LDA run on magnesium hexafluorogermanate (space group P-31c) finished: calculated smallest direct gap = 5.650 eV
PBEsol run on Sc6CuGa2 (space group P-62m) finished: formation energy = -0.36 eV/atom
PBEsol run on Na4Cu2PSb (space group Amm2) finished: lowest optical phonon at the zone centre (negative if imaginary) = 80.49 cm⁻¹
vdW-DF3-opt1 run on Y4Ir7Ge6 (space group Im-3m) finished: density of states within about 0.4 eV of the Fermi level = 0.384 states/eV per atom
LDA run on C7H3F2N (space group P2_1/m) finished: mean electron effective mass = 2.33 m_e
WC run on ScMnRh2 (space group P4/mmm) finished: density of states within about 0.2 eV of the Fermi level = 0.436 states/eV per atom, mean Fermi velocity = 3.846 10⁵ m/s, spin polarisation near the Fermi level = 52.29 %, largest spin moment on one atom = 3.495 μB, magnetocrystalline anisotropy (positive for an easy axis) = -0.075 meV/atom, magnetocrystalline anisotropy per volume (positive for an easy axis) = -0.814 MJ/m³
PBEsol run on IrRuZnGa (space group F-43m), -2% biaxial strain in the (110) plane finished: density of states within about 0.2 eV of the Fermi level = 0.900 states/eV per atom, mean Fermi velocity = 4.448 10⁵ m/s, energy relative to the unstrained cell = 15.28 meV/atom, mean in-plane stress, positive in tension = -9.328 GPa
PET-MAD-S 1.6 (machine-learned potential) run on CsMgIrCl6 (space group P312) (remark: without LO-TO splitting) finished: highest zone-center phonon frequency = 314 cm-1